DFT results

* Si (Fd-3m), ordered alloy formed by replacing 1 out of every 16 Si atoms with Sb, charge-neutral Si15Sb cell with F-43m symmetry, sheared on the (111) plane in the [11-2] direction, remaining stresses relaxed to zero: r²SCAN volume change (at 1.4% shear strain) 0.0 %, volume change (at 3.5% shear strain) 0.0 %, volume change (at 7% shear strain) -0.1 %, volume change (at 10.5% shear strain) -0.3 %, volume change (at 14% shear strain) -0.6 %, volume change (at 17.5% shear strain) -0.9 %